DFT results

TaSn2S3TeSe2 [Cm]; LDA (remark: doubtful: it includes the strain energy of another functional's geometry); alloy formation enthalpy from the Cm parent compounds TaSn2S3Se3 and TaSn2S3Te3: -4.126 meV/atom